DFT results

BGa3P4 (space group #115) was studied in r2SCAN, where its hole mass (harmonic mean over directions) equals 0.242 m_e.
Cd3Hg2Se3Te2 (space group #8) was studied in HISS, where its hole mass (harmonic mean over directions) equals 0.196 m_e.
MgRhTiTl (space group #216) was studied in LDA (VWN), where its hole mass (harmonic mean over directions) equals 0.815 m_e.
Within r2SCAN+D3(BJ), S5SeSn3 (space group #8) (remark: doubtful) is found to have a hole mass (harmonic mean over directions) of 0.625 m_e.
In2SSnTe4 (space group #1) was studied in PBEsol, where its hole mass (harmonic mean over directions) equals 0.237 m_e, its shear modulus (Hill average) equals 8.57 GPa, its Young's modulus (Hill average) equals 21.83 GPa, its highest zone-centre vibration of the computed cell equals 274.4 cm⁻¹, its Poisson's ratio (Hill average) equals 0.274 and its longitudinal speed of sound in a polycrystal equals 2.306 km/s.
Within PBEsol, Mg2Se4TeZn3 (space group #44) (remark: doubtful) is found to have a hole mass (harmonic mean over directions) of 0.637 m_e.
AlInLi2S2Se2 (space group #5) was studied in r2SCAN, where its hole mass (harmonic mean over directions) equals 0.635 m_e, its highest zone-centre vibration of the computed cell equals 427.1 cm⁻¹ and its energy of mixing from Li2InAlSe4 and Li2InAlS4 in the I-4 structure equals 4.441 meV/atom.
Ba2Ag2Bi2SeS5 (space group Pm) was studied in r2SCAN (remark: doubtful), where its hole mass (harmonic mean over directions) equals 1.333 m_e.
ordered SnS1.75Te0.25 (space group #160) was studied in PBEsol (remark: doubtful: the gap is so narrow that the bands may be inverted), where its hole mass (harmonic mean over directions) equals 0.789 m_e.
AuKS2 (space group #127) was studied in PBEsol, where its hole mass (harmonic mean over directions) equals 2.149 m_e, its shear modulus (Hill average) equals 12.98 GPa, its Young's modulus (Hill average) equals 33.60 GPa, its elastic constant C11 equals 37.20 GPa, its elastic constant C12 equals 14.64 GPa and its elastic constant C13 equals 12.81 GPa.
GaTe3Y (space group #36) was studied in BEEF-vdW, where its hole mass (harmonic mean over directions) equals 0.378 m_e.
Ga2In2SSe2Te (space group #8) was studied in HSE06+D3(BJ), where its hole mass (harmonic mean over directions) equals 0.280 m_e, its shear modulus (Hill average) equals 20.08 GPa, its Young's modulus (Hill average) equals 50.42 GPa, its highest zone-centre vibration of the computed cell equals 311.4 cm⁻¹, its energy of mixing from In2Ga2Se3Te and In2Ga2S3Te in the Cm structure equals 9.904 meV/atom and its Poisson's ratio (Hill average) equals 0.256.
Within LDA, CsRbS (space group #216) (remark: doubtful) is found to have a hole mass (harmonic mean over directions) of 2.214 m_e.
Within r2SCAN-L, AgCs5I4 (space group #139) is found to have a hole mass (harmonic mean over directions) of 1.061 m_e.
CaHfMgN4Zr (space group #10) was studied in PBEsol, where its hole mass (harmonic mean over directions) equals 0.393 m_e, its shear modulus (Hill average) equals 130.8 GPa, its Young's modulus (Hill average) equals 316.4 GPa, its highest zone-centre vibration of the computed cell equals 655.8 cm⁻¹, its energy of mixing from Mg2HfZrN4 and Ca2HfZrN4 in the P2/m structure equals 35.94 meV/atom and its Poisson's ratio (Hill average) equals 0.209.
AsBa2BiOSr2 (space group #44) was studied in r2SCAN, where its hole mass (harmonic mean over directions) equals 0.319 m_e, its highest zone-centre vibration of the computed cell equals 312.5 cm⁻¹ and its energy of mixing from Sr4AsBiO and Ba4AsBiO in the I4mm structure equals 13.13 meV/atom.
silver cadmium iodide (space group #111) was studied in LDA (VWN), where its hole mass (harmonic mean over directions) equals 0.542 m_e.
MgSe3Sr2 (space group #71) was studied in PBEsol, where its hole mass (harmonic mean over directions) equals 0.394 m_e, its shear modulus (Hill average) equals 28.89 GPa, its Young's modulus (Hill average) equals 72.47 GPa, its median energy of the optical transitions equals 5.436 eV and its Poisson's ratio (Hill average) equals 0.254.
BiNaO6Zr2 (space group #146) was studied in PBEsol, where its hole mass (harmonic mean over directions) equals 2.891 m_e, its shear modulus (Hill average) equals 61.66 GPa, its Young's modulus (Hill average) equals 156.9 GPa, its elastic constant C11 equals 218.8 GPa and its elastic constant C12 equals 93.07 GPa.
Within PBEsol, BaF6SrZn (space group #44) (remark: doubtful) is found to have a hole mass (harmonic mean over directions) of 4.157 m_e.
InLi2O4Rh (space group #10) was studied in r2SCAN, where its hole mass (harmonic mean over directions) equals 2.153 m_e.
Al2As2GaSb (space group #1) was studied in LDA, where its hole mass (harmonic mean over directions) equals 0.183 m_e and its energy of mixing from Al2GaSb3 and Al2GaAs3 in the R3 structure equals 14.38 meV/atom.
Within AM05, MgYNO (space group P4/mmm) (remark: doubtful) is found to have a hole mass (harmonic mean over directions) of 0.309 m_e.
MgS3TeZn3 (space group #156) was studied in r2SCAN, where its hole mass (harmonic mean over directions) equals 0.332 m_e.
AuLuS3Sr (space group #63) was studied in vdW-DF, where its hole mass (harmonic mean over directions) equals 0.621 m_e.
Within r2SCAN+D4, Ga7P6Sb (space group #160) (remark: doubtful: the gap is so narrow that the bands may be inverted) is found to have a hole mass (harmonic mean over directions) of 0.225 m_e.
ordered MgS0.6Se0.4 (space group #8) was studied in optB88-vdW+U (remark: doubtful), where its hole mass (harmonic mean over directions) equals 0.991 m_e.
Within r2SCAN+rVV10, SnGe2Br6 (space group C2/m) (remark: doubtful) is found to have a hole mass (harmonic mean over directions) of 1.579 m_e.
Within PBEsol, F2INa (space group #194) is found to have a hole mass (harmonic mean over directions) of 0.793 m_e.
Within r2SCAN, C3GeSi3Sn (space group #8) (remark: doubtful: the gap is so narrow that the bands may be inverted) is found to have a hole mass (harmonic mean over directions) of 0.309 m_e.
Within PBEsol, KRbNa2S2 (space group P4mm) is found to have a hole mass (harmonic mean over directions) of 1.365 m_e, a shear modulus (Hill average) of 12.93 GPa, a Young's modulus (Hill average) of 33.06 GPa, an elastic constant C11 of 46.96 GPa and an elastic constant C12 of 7.27 GPa.
S4Sr2Th (space group #65) was studied in r2SCAN (remark: doubtful), where its hole mass (harmonic mean over directions) equals 1.556 m_e.